An In atom (neighbours O at 2.06, 2.08, 2.17 and 2.25 Å; H at 1.88 Å; nearest metal In at 3.09 Å; 1.88 Å from the defect) at an O vacancy holding one H (charge +1; as H on metal; the missing O was bonded to 2 In and 1 Ga; nearest metals In at 2.0 Å, In at 2.2 Å, Ga at 2.9 Å, Ga at 3.1 Å and Zn at 3.2 Å) in amorphous InGaZnO4 with a low mass density of 5.53 g cm⁻³ was studied in LAK ΔSCF on r2SCAN geometries (remark: not checked against measurements; a learned potential made the glass; without the cell's charged background, about 0.2 eV higher per unit of positive charge), where its In 3d core-level shift (CLS) from the mean In binding energy in the pristine film equals 0.12 eV.